When hexagonal close-packed Ni is calculated with rSCAN (remark: doubtful), the ⟨vF⟩ is 2.422 10⁵ m/s.
When InGa2AlSe6 (R3) (-3% uniaxial strain along [0001], other dimensions held) is calculated with LDA (remark: doubtful: the k-mesh, or the interpolation on it, may be too coarse), the density of electronic states g(E) within roughly 0.2 eV on either side of the Fermi level is 0.009 states/eV per atom.